Computed values

formula & symmetry & system & method & remark & ΔE$_{f}$ [eV] \\
\hline
ordered V$_{2}$Ge$_{0.5}$Si$_{0.5}$N & P$\bar{6}$m2 & neutral $\mathrm{Vac_{V}}$ center (site 2 of 2), 32-atom supercell, referenced to the pure elements & DFT-r2SCAN & - & 1.12 \\
FeCo$_{4}$Al$_{3}$ & P4/mmm & neutral $\mathrm{Fe_{Al}}$ center (site 1 of 2), 32-atom supercell, referenced to the pure elements & DFT-r2SCAN & - & 1.13 \\
Nb$_{3}$Zn & Pm$\bar{3}$n & neutral $\mathrm{Zn_{Nb}}$ center, Nb-rich environment, 32 atoms per supercell & r2SCAN+SOC & doubtful: it includes the strain energy of another functional's geometry & 0.11 \\
Sc$_{6}$Au$_{5}$Ga & C2/m & neutral $\mathrm{V_{Au}}$ center (12-fold site), 36-atom supercell, referenced to the pure elements & PET-OMat-S (machine-learned potential) & - & 2.12 \\
bismuth selenide & P2$_{1}$/m & neutral $\mathrm{Se_{Bi}}$ center (site 2 of 2), Se-rich environment, 40 atoms per supercell & r2SCAN+D4 & - & 1.12 \\
chromium diboride & P6$_{3}$/mmc & neutral $\mathrm{V_{B}}$ center (site 3 of 3), B-rich environment, 48 atoms per supercell & MS0 & doubtful: it includes the strain energy of another functional's geometry & 2.09 \\
Sr2GeTe4 & Ama2 & neutral Te vacancy (site 1 of 3), 28-atom cell, from the pure elements & DFT-HSE06 & - & 1.37 \\
GaBAs2 & P3m1 & neutral As vacancy (next to 1 B and 3 Ga), 36-atom cell, from the pure elements & DFT (LDA) & doubtful: it includes the strain energy of another functional's geometry & 1.61 \\